Computed values

bare Ru(0001) versus hydroxylated monoclinic ZrO2(-111), with 4.5 bridging OH per nm², initial uptake of tricarbonyl(2,3-dimethylbutadiene)ruthenium with no inhibitor, precursor at 10 Pa by transition-state theory on rev-vdW-DF2//r²SCAN+rVV10 (no better than guessing on published processes) (remark: this method missed its lab check on sticking probabilities; first steps on ideal surfaces, not a film's selectivity; the limits are for a further step that takes 1 s or no time; this approach missed its lab check on selectivity; uptake on Ru(0001) may be too high) → lower limit of log10 of the uptake rate on Ru(0001) over that on ZrO2 (150 °C) 10.9, lower limit of log10 of the uptake rate on Ru(0001) over that on ZrO2 (250 °C) 10.2, lower limit of log10 of the uptake rate on Ru(0001) over that on ZrO2 (350 °C) 9.7, upper limit of log10 of the uptake rate on Ru(0001) over that on ZrO2 (150 °C) 15.5, upper limit of log10 of the uptake rate on Ru(0001) over that on ZrO2 (250 °C) 13.7, upper limit of log10 of the uptake rate on Ru(0001) over that on ZrO2 (350 °C) 12.4
two-atom system of uncharged Ni and Sn in free space, lowest-lying state found, classical elastic scattering, repulsive part of the interaction, Sn initially at rest, vs. Ni lab kinetic energy by scalar-relativistic r²SCAN (remark: not checked against measurements) → nuclear stopping cross section (at 149 eV) 286 eV Å², nuclear stopping cross section (at 448 eV) 549 eV Å², nuclear stopping cross section (at 1494 eV) 988 eV Å², nuclear stopping cross section (at 4483 eV) 1590 eV Å²
amorphous multicomponent oxide with In, Ga and Zn cations in a mole ratio of 1:1:2, O atom (bonded to 1 In and 2 Zn; 3.21 Å from the defect) at an O vacancy holding one H (charge +1; as H on metal; the missing O was bonded to 1 In, 1 Ga and 2 Zn; nearest metals Zn at 2.0 Å, Zn at 2.0 Å, In at 2.2 Å, Ga at 2.5 Å and Zn at 3.4 Å) by r2SCAN (remark: not checked against measurements; a learned potential made the glass; without the cell's charged background, about 0.2 eV higher per unit of positive charge; with the core hole its sign may differ) → initial-state O 1s binding-energy shift (relative to its element's mean in the defect-free film) -0.67 eV, initial-state O 1s binding-energy shift (relative to the same atom without the defect) 0.09 eV
H-loss step CH<sub>3</sub>CH<sub>2</sub>CH<sub>2</sub>C* → CH<sub>3</sub>CH<sub>2</sub>CHC* + H* on the ScSi(010) slab (Sc/Si-terminated, bulk cell edges c < a < b) by rev-vdW-DF2 (remark: not checked against measurements; the program warned about an electronic state) → reaction energy (each species adsorbed separately) -0.02 eV
amorphous Ga-Zn oxide (Ga:Zn = 1:1), O atom (bonded to 4 Ga at 1.92 to 2.14 Å), defect-free, quenched sample 2 by r²SCAN with semicore states (remark: such values missed their lab check; a learned potential made the glass) → quadrupole coupling C_Q of ¹⁷O 3.42 MHz
t-Hf<sub>0.5</sub>Zr<sub>0.5</sub>O<sub>2</sub> (112) slab in vacuum (P42/nmc, 8 cation layers), 2 H<sub>2</sub>O adsorbed on each side of the slab per 37 Å² cell, Hf and Zr on alternating planes, indexed to a 3.6 × 3.6 × 5.2 Å bulk cell by PBEsol on r²SCAN+rVV10 geometries (remark: not checked against measurements; it may have no barrier to the lower form; sensitive to the arrangement of H; only metastable) → magnitude of the difference between its faces' vacuum levels 0.00 eV
vacuum-separated HfO<sub>2</sub> (111) slab containing 5 cation planes and constructed from the non-centrosymmetric orthorhombic structure (space group Pca2_1), polar c direction, ε<sub>∥</sub> = +3% (biaxial), both faces bare by r²SCAN+rVV10 (remark: not checked against measurements) → in-plane stress along the cell's 7.32 Å edge (of the equally strained bulk crystal, positive if tensile) 9.93 GPa, in-plane stress perpendicular to the cell's 7.32 Å edge (of the equally strained bulk crystal, positive if tensile) 9.89 GPa, in-plane shear stress magnitude along the cell's 7.32 Å edge (of the equally strained bulk crystal) 1.19 GPa
gaseous MoCp2(OMe)2, name: bis(cyclopentadienyl)dimethoxomolybdenum by r²SCAN-D4//ωB97X-D3(BJ) → electronic energy of the triplet relative to the singlet 0.39 eV
amorphous Al<sub>2</sub>O<sub>3</sub> with a surface OH density of 7.2 nm⁻², C atom (bonded to 2 H and 2 F) of intact adsorbed CH2F2, adsorption density 0.90 nm⁻² by r²SCAN ΔSCF on r²SCAN+rVV10 geometries (remark: its lab check passed, but had no case like this; one small patch, and a learned potential made the glass; the surface is metastable, as it has a lower form; less sure, as electrons probably drifted into a level that the hole pulls down) → core-level C 1s binding energy (from the vacuum level of the adsorbate-free surface, calibrated to one measured line) 295.80 eV
NiSi [Pnma], jump of one host Ni atom into a neighboring Ni vacancy, 2.64 Å jump with fractional vector -0.5, 0, 0.12 by RPBE (remark: not checked against measurements) → energy barrier 2.25 eV
TiN (titanium mononitride) [Fm-3m], free-standing (100) slab, 4.02 nm thick,, 19-layer slab at 300 K, current in the [001] direction by RPBE on rescaled r²SCAN geometries (remark: not checked against measurements) → ballistic conductance per width 56.8 G₀/nm, ballistic conductance per cross-sectional area 1.08 ×10¹⁵ S/m², ratio to the bulk's ballistic conductance per area 0.986, ratio to the bulk's conductivity (at the same constant relaxation time) 0.924
hexagonal lanthana, Ce substitutional on La by r2SCAN (remark: the spin is unsure; this charge state isn't settled) → local moment on the Ce atom (charge -1, in its PAW sphere) 1.06 μB
amorphous In-Ga-Zn oxide (In:Ga:Zn = 5:1:6), O atom (neighbours Zn at 1.94 Å (which has 4 O), Zn at 1.96 Å (4 O), Zn at 1.96 Å (4 O), In at 2.28 Å (6 O); 3.84 Å from the defect) at an O vacancy holding one H (charge +1; as H on metal; the missing O was bonded to 2 In and 2 Zn; nearest metals Zn at 2.0 Å, In at 2.2 Å, Zn at 2.2 Å, In at 2.3 Å and Ga at 3.7 Å) by r2SCAN (remark: not checked against measurements; a learned potential made the glass; without the cell's charged background, about 0.2 eV higher per unit of positive charge; with the core hole its sign may differ) → initial-state O 1s binding-energy shift (relative to its element's mean in the defect-free film) -0.14 eV, initial-state O 1s binding-energy shift (relative to the same atom without the defect) -0.41 eV
Al<sub>0.67</sub>Sc<sub>0.33</sub>N (wurtzite), Lu content 2.08% of cation sites, fully relaxed Al<sub>31</sub>Sc<sub>16</sub>LuN<sub>48</sub> supercell, one special quasi-random structure by LDA (remark: not checked against measurements) → lattice constant a 3.260 Å, lattice constant c 4.916 Å
two-atom system of uncharged Ti and Fe in free space, lowest state identified, atoms colliding head-on, vs. initial relative kinetic energy by scalar-relativistic CCSD(T) (remark: not checked against measurements; less sure, as one determinant describes the pair poorly) → distance of closest approach (at 1 eV) 1.406 Å, distance of closest approach (at 3 eV) 1.343 Å, distance of closest approach (at 10 eV) 1.228 Å
gas-phase dissociative electron attachment e⁻ + TeHPh → TeH⁻ + Ph by r²SCAN-D4//ωB97X-D3(BJ) (remark: not checked against measurements) → thermochemical threshold energy at 0 K 0.46 eV